Simulation summary

Crystal & Symmetry & Method & Reuss bulk modulus at 300 K by a learned potential [GPa] \\
\hline
Ca$_4$Re$_6$O$_{19}$ & I23 & a learned potential, Reuss's bound at 300 K, on a structure that the potential relaxed and DFT didn't & 123.8 \\
ScMg$_3$B$_8$ & P6/mmm & a learned potential, Reuss's bound at 300 K, on a structure that the potential relaxed and DFT didn't & 153.5 \\
RuPdAs$_6$ & Pn$\bar{3}$ & a learned potential, Reuss's bound at 300 K, on a structure that the potential relaxed and DFT didn't & 125.6 \\
CoPdAl2 & Fm-3m & a learned potential, Reuss's bound at 300 K, on a structure that the potential relaxed and DFT didn't & 157.8 \\